the reaction RuO(C6H6)* → Ru(C6H6)* + O* on Ru(10-11) by non-spin-polarized r2SCAN+rVV10//rev-vdW-DF2 (remark: the same calculation in rev-vdW-DF2 missed its lab check; these minima needn't be the lowest) → forward activation energy from the local minimum immediately preceding the transition state 0.378 eV, reverse activation barrier from the local minimum immediately after the transition state 0.185 eV